First-principles data

We ran HSE06 hybrid DFT on an As dangling bond (backed by one As, one Ga and one In) with added SH near the interface of Al<sub>2</sub>O<sub>3</sub> on As-terminated In<sub>0.5</sub>Ga<sub>0.5</sub>As(001) (depth 1.3 Å in In<sub>0.5</sub>Ga<sub>0.5</sub>As from interface 2, between its lower As-terminated (001) face and Al<sub>2</sub>O<sub>3</sub>) (remark: one site in one model; the site was built around H, so may be tight; a lower structure may be missing; the passivant doesn't stay bonded at the defect; the defect moves or rebonds away from this site; its depth differs with its charge; not checked against measurements) and found that its SH binding energy (positive = bound) vs. the free radical, charge state -1 before and after is 1.23 eV.
We ran HSE06 hybrid DFT on an O vacancy with added SH near the interface of amorphous Al<sub>2</sub>O<sub>3</sub> on amorphous InGaZnO<sub>4</sub> (distance from interface 1 into the amorphous Al<sub>2</sub>O<sub>3</sub>: 0.6 Å) (remark: one site in one model; a lower structure may be missing; the passivant doesn't stay bonded at the defect; includes a wider rearrangement of the stack; its depth differs with its charge; not checked against measurements) and found that its binding energy relative to an isolated SH radical (positive if bound) with the Fermi level at midgap of amorphous InGaZnO<sub>4</sub> is 0.51 eV.